DFT results

- a free-standing (011) film of 12 cation layers cut from polar orthorhombic (Pca21) ZrO2, polar axis c, with 1 × (F⁻ added on the positive face and O replaced by F on the negative face) per 38 Å² cell: PBEsol on r²SCAN+rVV10 geometries (remark: not checked against measurements) surface energy (mean of both faces, relative to the crystal and free HF and H2O at 0 K) 0.8 J m-2, formation energy relative to bulk monoclinic P21/c and gas-phase HF and H2O at 0 K 219.3 meV per cation, energy of the parent bulk crystal relative to the bulk monoclinic (P21/c) phase 52.3 meV per cation, electron potential energy in vacuum outside the positive polar surface minus that outside the negative one 1.92 eV
- *SiN(CH3)2 → *N(CH3)2 + *Si over W(110): optB88-vdW//rev-vdW-DF2 (remark: the same calculation in rev-vdW-DF2 missed its lab check) reaction barrier measured from the adsorbed reactant 0.46 eV
- aqueous-phase silicon–oxygen bond cleavage by OH⁻ in hydrogen silsesquioxane modeled as the SiH(OH)2–OSiH3 cluster, 3 further explicit waters, etchant at 1 mol/L, associative path: ωB97M-V/C-PCM//B3LYP-D4 (remark: this method missed its lab check) activation free energy at 25 °C (largest rise from the reactants or any earlier minimum) 43.2 kJ/mol, log10 of the Eyring rate constant per bond (s⁻¹) at 25 °C and 1 M etchant 5.2
- gas-phase reaction Ta(NEt)(OtBu)3 → Ta(NEt)(OtBu)2 + OtBu: ωB97M(2)//PBE0-D3(BJ) (remark: not checked against measurements) bond strength as the dissociation enthalpy at T = 298 K 494.1 kJ/mol
- amorphous In-Ga-Zn oxide (In:Ga:Zn = 1:3:6), O atom (neighbours Zn at 1.91 Å (which has 3 O), Zn at 2.00 Å (5 O), Zn at 2.01 Å (3 O), Zn at 2.14 Å (4 O); 2.72 Å from the defect) at an O vacancy holding two H (charge 0; as two H on metals; the missing O was bonded to 1 In, 1 Ga and 2 Zn; nearest metals Ga at 1.8 Å, Zn at 1.8 Å, Zn at 2.5 Å, In at 2.9 Å and Zn at 3.5 Å): LAK ΔSCF on r²SCAN geometries (remark: not checked against measurements; a learned potential made the glass; includes a lasting rearrangement of the glass) O 1s chemical shift in binding energy, referenced to the average of all O sites in the defect-free film -0.05 eV
- gas-phase reaction CI2 → CI + I: PBE0-D3(BJ) bond strength as the dissociation enthalpy at T = 298 K 202.5 kJ/mol, ΔS of reaction at T = 298 K and p = 1 bar 115 J/(mol K)
- complex of added H and an O dangling bond (two Al nearest neighbors) in the vicinity of the a-Al2O3/single-layer MoS2 interface, 2.0 Å into the amorphous Al2O3 from interface 2: HSE06+D3(BJ) (remark: one site in one model; shallow levels aren't counted; a lower structure may be missing; a lower state of another sort isn't counted) stable net charge for a Fermi energy anywhere between the band edges of the MoS2 monolayer 0.00 e
- a free-standing (101) film of 5 cation layers cut from tetragonal (P42/nmc) HfO2, indexed on a 3.6 × 3.6 × 5.2 Å cell, with 1 × (O added as a peroxide) on each face per 45 Å² cell: r²SCAN+rVV10 (remark: not checked against measurements; rough) energy of an S = 1 state with respect to the S = 0 state 3.4 eV
- amorphous In-Ga oxide (In:Ga = 2:1), Ga atom (bonded to 4 O; 3.46 Å from the defect) at an O vacancy (charge 0; the missing O was bonded to 2 In and 1 Ga; nearest metals In at 1.5 Å, In at 1.8 Å, Ga at 1.9 Å, Ga at 3.5 Å and In at 3.6 Å): r2SCAN meta-GGA (remark: not checked against measurements; a learned potential made the glass; with the core hole its sign may differ) initial-state Ga 1s core-level shift (CLS) from the mean Ga binding energy in the defect-free film -0.18 eV, defect-induced initial-state shift in the Ga 1s binding energy of the same atom -0.02 eV
- Al2Y in Fd-3m, randomly placed Y atoms on Al sites, 5.9 per 100 lattice sites, or 9% of the Al sites: DFT (PBEsol) mass density 4.07 g/cc, (V − V_perfect)/V_perfect at equal number of lattice sites (uncertainty ≥ 0.5 pp) 5.3 %
- cleavage of the Si–O bond by aqueous HF2⁻ in the Si(OSiH3)(OH)2-OH cluster model of SiO2, 3 further explicit waters, etchant at 1 mol/L, associative path: ωB97M-V/C-PCM//B3LYP-D4 (remark: this method missed its lab check) complexation free energy at 25 °C (reactant complex minus separated reactants) 3.0 kJ/mol, ΔG_TS1 referenced to the separate reactants (Si–F bond making and H transfer, T = 25 °C) 47.9 kJ/mol, Gibbs free energy of the first intermediate (adduct) relative to the separated reactants at 25 °C 28.9 kJ/mol, Gibbs energy ΔG at 25 °C of transition state 2 (2 hydrogen transfers) referenced to infinitely separated reactants 40.0 kJ/mol, ΔG(separated reactants → adduct Int2) at 25 °C 24.6 kJ/mol, Gibbs free energy change from the isolated reactants to transition state 3 (silicon–oxygen bond scission) at 25 °C 29.1 kJ/mol
- β-ZrF4(100) with one extra ZrF4 unit, reaction Zr(NMe2)* + F* + Ga(NMe2)3(g) → Zr(NMe2)2* + GaF(NMe2)2(g) at the added Zr atom (originally bonded to 6 F), 1.54 nm² cell: HSE06-D3(BJ)//r²SCAN+rVV10 (remark: not checked against measurements; a state may be metastable) ligand uptake energy (negative = exothermic) 0.27 eV
- polar Pca2₁ Hf0.5Zr0.5O2 containing Sc on 6.25% of cation sites together with compensating O-site vacancies on 1.56% of O sites, (111) film at -3% biaxial strain, one quasi-random Hf15Zr15Sc2O63 cell, single domain, axis 1 the long one and 3 along the polarization as counted from fluorite: DFT (PBEsol) (remark: not checked against measurements) second-order elastic constant C11 416 GPa, second-order elastic constant C22 398 GPa, second-order elastic constant C33 385 GPa, second-order elastic constant C23 142 GPa, second-order elastic constant C13 150 GPa, second-order elastic constant C12 189 GPa
- antipolar o-ZrO2 (Pbca) with Ce substituted at 6.25% of the cation sites, clamped to the polar phase's (111) plane at +3% biaxial strain, in its own lowest orientation, one quasi-random Zr30Ce2O64 cell: HSE06 on r²SCAN+rVV10 geometries (remark: not checked against measurements) calculated bandgap energy (counting any defect levels) 3.8 eV
- bare α-Al2O3(0001), surface Al atom (bonded to 6 O; 1.3 Å below the surface's top heavy atom; one of 7 alike): HSE06 ΔSCF on r²SCAN+rVV10 geometries binding energy offset of the aluminum 2p3/2 photoemission peak from the substrate's own peak -0.04 eV
- the gas-phase reaction AlMeCl2(OMe2) → AlMeCl2 + Me2O: PBE0-D3(BJ) (remark: this method missed its lab check) bond strength as the dissociation enthalpy at T = 298 K 111.5 kJ/mol, ΔS of reaction at T = 298 K and p = 1 bar 157 J/(mol K)
- Si, zirconium at an interstitial site, charge +2, spin 1, about C3v symmetry, nucleus: Si with 4 Si at 2.35 to 2.53 Å and 1 Zr at 2.79 Å, 2.79 Å from the atom with the most spin, mean of 3 alike: HSE06 hybrid DFT (remark: the isotropic part lacks core polarization) isotropic HFCC of ²⁹Si 3.54 MHz, axial component b of the ²⁹Si hyperfine tensor (A∥ = a + 2b) -2.28 MHz
- EtSH adsorbed on amorphous SiO2 with 4.1 F per nm², coverage 0.69 per nm², intact: r²SCAN+rVV10 (remark: one small patch, and a learned potential made the glass; the surface is metastable, as it has a lower form) minimum nonbonded S(ads)···F(surf) distance 3.08 Å
- regular C–C bond in the near-interface region of SiO2-covered 4H-SiC polar surfaces (structural model 4), 1.1 Å into the 4H-SiC from interface 1, the Si face, (0001), of 4H-SiC against SiO2, total charge 0, reaction: C-C + H2O → C-OH + H-C: HISS + transition-state theory with a kT/h prefactor (remark: one path at one site in one model; not checked against measurements) log10 of the forward rate constant (s⁻¹) from the ZPE-corrected barrier at 125 °C -32.0, log10 of the forward rate constant (s⁻¹) from the ZPE-corrected barrier at 400 °C -13.4, zero-point-corrected log10 of the reverse reaction rate in s⁻¹ at 125 °C -13.9, zero-point-corrected log10 of the reverse reaction rate in s⁻¹ at 400 °C -2.7
- reaction [Zn(H2O)6]²⁺ + CHO2⁻ ⇌ [Zn(CHO2)(H2O)5]⁺ + H2O in aqueous solution, ligand, in any protonation state: formate: ωB97M-V/SMD//B3LYP-D4 with no outer waters (remark: this method missed its lab check; the method's mean absolute error on like measurements is 8.1 log units) log stability constant (log₁₀ K) at 25 °C 5.9, standard reaction free energy ΔG° at 25 °C -33.7 kJ/mol
- the gas-phase ion-pair formation e⁻ + ZrBr3 → ZrBr2⁺ + Br⁻ + e⁻: B2GP-PLYP-D3(BJ)//ωB97X-D3(BJ) (remark: not checked against measurements) minimum energy thermochemically required for the reaction at 0 K 8.52 eV
- the product complex of the gas-phase protolysis Cu(Me-amd) + CH3OH → Cu(CH3O) + HMe-amd, singlet; HMe-amd: N,N'-dimethylacetamidine, Me-amd: N,N'-dimethylacetamidinate: ωB97M-V//ωB97X-D3(BJ) (remark: not checked against measurements) H_rel (298 K, separated reactants as zero) -134.4 kJ/mol
- Ta(NH2)Br2* dissociation into TaBr2* + NH2* on the nitrogen-terminated (10-11) surface of ε-TaN: harmonic transition-state theory on optB88-vdW//rev-vdW-DF2 (remark: the same calculation in rev-vdW-DF2 missed its lab check on barriers) log10(kf/s⁻¹) at 200 °C 4.9, log10(kf/s⁻¹) at 300 °C 6.3, log10(kf/s⁻¹) at 400 °C 7.2, log10 of the reverse rate constant in s⁻¹ at 300 °C, per site at unit coverages 4.4
- rocksalt-structured MgO/BeO superlattice with (110) interfaces, 2 and 2 cation planes in turn, stress-free, space group P1, pseudocubic axes a ≤ b, single domain at 0 K and fixed strain: DFT (PBEsol) (remark: not checked against measurements; the rock-salt cell is probably only metastable; r2SCAN+rVV10 misses the rise in permittivity seen in real (Be,Mg)O films) dielectric constant perpendicular to the layers from a finite difference between ±1 MV/cm 7.73, polarization change ΔP⊥ under 1 MV/cm applied normal to the layers 0.60 μC/cm², stored energy density U at 1 MV/cm along the stacking direction 0.30 J/cm³